{"compound": "ordered Al0.5Ga0.5BP2", "space_group": "P3m1, No. 156", "system": "neutral Ga-on-B antisite (GaB) (site 2 of 2), 32-atom supercell, referenced to the pure elements", "method": "MACE-MPA-0 (machine-learned potential)", "formation energy [eV]": -0.39}
{"compound": "Ca3Al2Ge2", "space_group": "Immm, No. 71", "system": "neutral Ca vacancy (VCa) (12-fold site), 35-atom supercell, referenced to the pure elements", "method": "PET-OMat-S (machine-learned potential)", "formation energy [eV]": 2.56}
{"compound": "ordered InSe0.5S0.5", "space_group": "P-6m2, No. 187", "system": "neutral native Se interstitial (Se_i), (0001) biaxial strain ε = +0.8%, 32-atom cell, relative to the pure elements", "method": "DFT (LDA)", "remark": "doubtful: it includes the strain energy of another functional's geometry", "formation energy [eV]": 1.34}
{"compound": "ZrNb3B8", "space_group": "P6/mmm", "system": "neutral B interstitial, 24-atom cell, from the pure elements", "method": "PET-MAD-S 1.6 (machine-learned potential)", "formation energy [eV]": 5.17}